First-principles data

DD-PBE0 on HSE06 geometries gives a Ni atom occupying a Zn lattice site in zincite (zinc oxide) (charge +1, spin 3/2, about C3v symmetry, nucleus: Zn with 4 O at 1.96 to 2.03 Å, 3.22 Å from the atom with the most spin, mean of 3 alike) (remark: the isotropic part lacks core polarization) an isotropic hyperfine coupling constant of ⁶⁷Zn of -0.90 MHz and a ⁶⁷Zn anisotropic hyperfine constant b (A∥ = a + 2b) of 0.24 MHz.
PBEsol on HSE06 geometries predicts that a Tc atom occupying a Ga lattice site in IGZO (#10) (Ga and Zn ordered in rows, charge +2, spin 1, about Cs symmetry, nucleus: Zn with 4 O at 1.93 to 2.05 Å, 3.29 Å from the atom with the most spin, mean of 2 alike) (remark: the isotropic part lacks core polarization) has an isotropic hyperfine coupling constant of ⁶⁷Zn of 6.12 MHz and a ⁶⁷Zn anisotropic hyperfine constant b (A∥ = a + 2b) of 0.26 MHz.